Computed values

[LAK on r2SCAN geometries] low-density a-InGaZnO₄ (ρ = 5.53 g/cm³), H atom (of a hydroxyl; nearest O at 0.993 and 1.74 Å; its O has Zn at 2.09 Å (which has 4 O), Ga at 2.11 Å (5 O), In at 2.15 Å (5 O)) at interstitial H (charge +1; as a hydroxyl; nearest metals Zn at 2.5 Å, In at 2.6 Å, Zn at 2.6 Å, Ga at 2.7 Å and Zn at 2.9 Å) (remark: such values missed their lab check, which had only other elements; a learned potential made the glass; the structure isn't a minimum in HSE06; includes a lasting rearrangement of the glass): quadrupole coupling C_Q of ²H = 0.214 MHz, field-gradient asymmetry η = 0.07